Simulation summary

La substituting for Hf at the (-111) twin boundary in monoclinic HfO2 (charge -1, one solute atom per 1.32 nm²) was studied in DFT (PBEsol) (remark: not checked against measurements; no finite-size charge correction; the two grains differ in potential), where its E_seg,min (from a substitutional site in bulk HfO₂, negative if bound) equals -1.11 eV.